Computed values

[r2SCAN meta-GGA] α-phase Ga2O3 (R-3c) where Nb occupies 1.56% of the Ga sites, dopant density 6.5 × 10²⁰ cm⁻³, periodic array of neutral dopants, at the undoped r2SCAN lattice, no spin-orbit coupling (remark: not checked against measurements; dopant states pin the Fermi level, so the carrier count is an estimate): mean energy of the second-lowest minority-spin niobium d level in the conduction band above the valence band maximum = 6.18 eV, E_bottom of the second-lowest minority-spin Nb d level in the CB measured from the VBM = 6.10 eV, E_top of the second-lowest minority-spin Nb-d resonance in the conduction band, relative to the valence-band maximum = 6.28 eV, fractional occupancy of the second-lowest Nb d-derived level in the conduction band, minority spin = 0.0 %, share of the second-lowest minority-spin Nb d level in the conduction band residing on Nb = 54 %